{"compound": "Bi₂YLa", "space_group": "R3̄m", "method": "r2SCAN+rVV10", "interband ε2 (3 eV)": 13, "interband ε2 (5 eV)": 9.3}
{"compound": "PtLuGe", "space_group": "Pnma", "method": "r²SCAN", "interband ε2 (0.5 eV)": 30, "interband ε2 (0.75 eV)": 23, "interband ε2 (1 eV)": 21, "interband ε2 (1.25 eV)": 16, "interband ε2 (1.5 eV)": 18, "interband ε2 (2 eV)": 14}
{"compound": "Pt₈Y₂P", "space_group": "Amm2", "method": "r²SCAN", "interband ε2 (3 eV)": 13, "interband ε2 (5 eV)": 6.8}
{"compound": "MgRh2Ga3", "space_group": "Cmmm", "method": "r²SCAN", "interband ε2 (3 eV)": 6.2, "interband ε2 (5 eV)": 9.3}
{"compound": "Cr2RhIr", "space_group": "Cmmm", "method": "r²SCAN", "interband ε2 (0.5 eV)": 59, "interband ε2 (0.75 eV)": 70, "interband ε2 (1 eV)": 61, "interband ε2 (1.25 eV)": 46, "interband ε2 (1.5 eV)": 40, "interband ε2 (2 eV)": 24}
{"compound": "AgPt₄Ca₅", "space_group": "P4/mmm", "method": "r²SCAN", "interband ε2 (0.5 eV)": 16, "interband ε2 (0.75 eV)": 30, "interband ε2 (1 eV)": 40, "interband ε2 (1.25 eV)": 57, "interband ε2 (1.5 eV)": 39, "interband ε2 (2 eV)": 13}
{"compound": "Zn₈Rh₄Sc", "space_group": "I4/mmm", "method": "r²SCAN", "interband ε2 (3 eV)": 12, "interband ε2 (5 eV)": 6.5}
{"compound": "HfSbSe₄", "space_group": "C2/m", "method": "r2SCAN+rVV10", "interband ε2 (0.5 eV)": 0.65, "interband ε2 (0.75 eV)": 1.4, "interband ε2 (1 eV)": 3.0, "interband ε2 (1.25 eV)": 3.5, "interband ε2 (1.5 eV)": 3.9, "interband ε2 (2 eV)": 7.6}
{"compound": "La3Cu4Sn4", "space_group": "Immm", "method": "r²SCAN", "interband ε2 (0.5 eV)": 26, "interband ε2 (0.75 eV)": 14, "interband ε2 (1 eV)": 16, "interband ε2 (1.25 eV)": 27, "interband ε2 (1.5 eV)": 21, "interband ε2 (2 eV)": 20}
{"compound": "Pd₂RuLa₃", "space_group": "P4/mmm", "method": "r²SCAN", "interband ε2 (0.5 eV)": 49, "interband ε2 (0.75 eV)": 37, "interband ε2 (1 eV)": 27, "interband ε2 (1.25 eV)": 25, "interband ε2 (1.5 eV)": 24, "interband ε2 (2 eV)": 22}
{"compound": "La8CoNi2Ru", "space_group": "P2/m", "method": "r²SCAN", "interband ε2 (0.5 eV)": 46, "interband ε2 (0.75 eV)": 38, "interband ε2 (1 eV)": 38, "interband ε2 (1.25 eV)": 32, "interband ε2 (1.5 eV)": 26, "interband ε2 (2 eV)": 19}
{"compound": "Ga₂AuNi₃", "space_group": "P4/mmm", "method": "r²SCAN", "interband ε2 (3 eV)": 6.7, "interband ε2 (5 eV)": 8.2}